TiN(111), with a full layer of O in the places of the next N, and H on one O in three versus amorphous SiO2 with 4.1 OH per nm², initial uptake of dicarbonyl(methylcyclopentadienyl)(nitrosyl)molybdenum with no inhibitor, precursor at 10 Pa
functional: transition-state theory on optB88-vdW//r2SCAN+rVV10 (no better than guessing on published processes)
remark: r2SCAN+rVV10 missed its lab check on sticking probabilities; first steps on ideal surfaces, not a film's selectivity; one patch of a glass that a learned potential made; the slab has a lower form; this approach missed its lab check on selectivity; uptake on oxidised TiN may be too low
log10 of the uptake rate on oxidised TiN over that on SiO₂ at 250 °C: 0.1
log10 of the uptake rate on oxidised TiN over that on SiO₂ at 350 °C: -0.1